First-principles data

Crystal, Space group, Case, Functional, Remark, Result
LaCu2GaGe, P4/nmm, "(100) surface, 6.3 Å film", r2SCAN, doubtful, mean density of states in a window of roughly ±0.2 eV centred on EF 0.571 states/eV per atom
La2Ni2Au, Cmmm, -, r2SCAN+rVV10, -, mean density of states in a window of roughly ±0.2 eV centred on EF 0.752 states/eV per atom
Ag3Zn3Al(0001), P63/m, 8.9 Å thick film, r2SCAN, doubtful, mean density of states in a window of roughly ±0.2 eV centred on EF 0.293 states/eV per atom
MoCo2(001), Cmcm, 8.2 Å thick film, WC, -, mean density of states in a window of roughly ±0.2 eV centred on EF 1.302 states/eV per atom; spin polarisation of the electronic states near the Fermi level -19.71 %; largest on-site spin moment 0.934 μB